α-cristobalite SiO2(101) at a single-silanol coverage of 4.9 groups/nm², etch step (*O)3Si(SH) + HF(g) → (*O)2SiF(SH) + *OH (HF breaking the Si-O back bond), lateral cell size: 1.63 nm² | transition-state theory on r2SCAN+rVV10 (remark: this method missed its lab check on barriers) | log10 of the rate of crossing the barrier in s⁻¹ (from the gas at 1 Torr, per free site, 25 °C) -10.7 | log10 of the rate of crossing the barrier in s⁻¹ (from the gas at 1 Torr, per free site, 250 °C) -5.2 | log10 of the rate of crossing the barrier in s⁻¹ (from the gas at 1 Torr, per free site, 600 °C) -2.3 | log10 of the rate constant of crossing the barrier in s⁻¹ (from the adsorbed state, 25 °C) -10.2 | log10 of the rate constant of crossing the barrier in s⁻¹ (from the adsorbed state, 250 °C) -0.7 | log10 of the rate constant of crossing the barrier in s⁻¹ (from the adsorbed state, 600 °C) 4.3
bare Ru(0001) versus amorphous Si3N4 with 4.3 NH2 and 4.3 NH per nm², initial uptake of tetrakis(dimethylamido)titanium after the inhibitor bis(dimethylamino)dimethylsilane (100 Pa; a full layer wherever it stays), under 10 Pa of precursor | transition-state theory on rev-vdW-DF2//r2SCAN+rVV10 (no better than guessing on published processes) (remark: this method missed its lab check on sticking probabilities; first steps on ideal surfaces, not a film's selectivity; one patch of a glass that a learned potential made; the slab has a lower form; this approach missed its lab check on selectivity; uptake on Ru(0001) may be too high) | log10 of the uptake rate on Ru(0001) over that on Si3N4 (150 °C) -14.9 | log10 of the uptake rate on Ru(0001) over that on Si3N4 (250 °C) -12.6 | log10 of the uptake rate on Ru(0001) over that on Si3N4 (350 °C) -11.0